Ga5AgMg6 (#65); r²SCAN; reflectance (λ = 450 nm): 76 %; reflectance (λ = 550 nm): 73 %; reflectance (λ = 633 nm): 70 %; reflectance (λ = 650 nm): 74 %
Al2AuHf (#123); r²SCAN; number of electrons in occupied 5d states per Hf atom: 3.5; E_F-referenced center of mass of the occupied Hf 5d partial DOS: -2.56 eV; number of electrons in occupied 5d states per Au atom: 9.5; E_F-referenced center of mass of the occupied Au 5d partial DOS: -5.62 eV; number of electrons in occupied 3p states per Al atom: 2.2; E_F-referenced center of mass of the occupied Al 3p partial DOS: -3.84 eV
NiPd6Au (P4/mmm); r²SCAN; K_0: 179 GPa
Sn2H3CPO3Cl2 (#2); r2SCAN+rVV10; K_0: 18 GPa